DFT results

crystal	space group	case	theory	remark	surface energy [J/m²]
Ir$_{2}$Si$_{3}$Te$_{3}$	#148	(10$\bar{1}$1) surface	r²SCAN+D4	-	1.14
S$_{7}$Sb$_{4}$TeTl$_{4}$	#1	(01$\bar{2}$) surface	r²SCAN+rVV10	-	0.27
AlCo$_{3}$Mn$_{2}$	#65	(031) surface	DFT-r2SCAN	-	2.21
barium chloride (BaCl$_{2}$)	#136	(310) surface	r²SCAN+rVV10	perhaps lowered by a distortion	0.32
MnMo	#227	(210) surface	DFT-r2SCAN	-	2.52
magnesium antimonide (Mg$_{3}$Sb$_{2}$)	#164	(10$\bar{1}$1) surface	DFT-r2SCAN	-	0.57
HgLiNaO$_{2}$	#129	(100) surface	DFT-r2SCAN	-	0.19
CaO$_{12}$PtW$_{3}$	#148	(11$\bar{2}$0) surface	DFT-r2SCAN	perhaps lowered by a distortion	0.67
iron(III) tantalate (FeTaO$_{4}$)	#8	(010) surface	DFT-r2SCAN	-	1.12
NaScTe$_{2}$	#166	(10$\bar{1}$1) surface	r²SCAN+rVV10	-	0.57
Mn2Ir	Cmcm	(010) surface	DFT-r2SCAN	-	2.32
La6Gd2O11	Pm	(101) surface	DFT-r2SCAN	-	0.73
As$_{8}$CoFe$_{7}$Li$_{8}$	#115	(001) surface	DFT-r2SCAN	-	0.37
MnSbO(BO3)	Pnma	(100) surface	r²SCAN+U	-	0.61
L12 Pt$_{3}$V	-	(211) surface	DFT-r2SCAN	-	2.23
BaCa2(AsO4)2	R-3	(0001) surface	DFT-r2SCAN	-	0.60
H$_{2}$Mo$_{4}$N	#55	(130) surface	DFT-r2SCAN	-	2.32
Ti6Mo2Ge	R-3	(02-21) surface	DFT-r2SCAN	-	2.10
CFe$_{7}$W	#119	(001) surface	DFT-r2SCAN	-	2.66
RbSrBr3	Pnma	(010) surface	DFT-r2SCAN	-	0.21
cubic PZO	-	(211) surface	DFT-r2SCAN	perhaps lowered by a distortion	0.91
CdCl$_{3}$I$_{2}$	#2	(010) surface	r²SCAN+rVV10	may be polar	0.20
As$_{7}$Cl$_{6}$FTe$_{7}$	#146	(10$\bar{1}$4) surface	r²SCAN+rVV10	perhaps lowered by a distortion	0.31
GaSe	P21/c	(011) surface	r²SCAN+rVV10	-	0.45
SrCaAu2As2	P-62m	(10-12) surface	r²SCAN+rVV10	-	0.88
β-lithium gallium oxide	-	(011) surface	DFT-r2SCAN	-	1.46
CoFe$_{6}$PtRh	#164	(01$\bar{1}$1) surface	DFT-r2SCAN	-	2.43
CaNiPd6	Fm-3m	(311) surface	DFT-r2SCAN	-	1.40
Na7LiCa8As8	F-43m	(111) surface	DFT-r2SCAN	may be polar	0.57
Cu$_{3}$Hf$_{2}$Li$_{3}$	#123	(001) surface	DFT-r2SCAN	-	0.40
BaNaO$_{6}$ReTa	#129	(001) surface	DFT-r2SCAN	-	1.32
B$_{3}$Co$_{3}$Ni$_{4}$	#186	(10$\bar{1}$1) surface	DFT-r2SCAN	-	2.60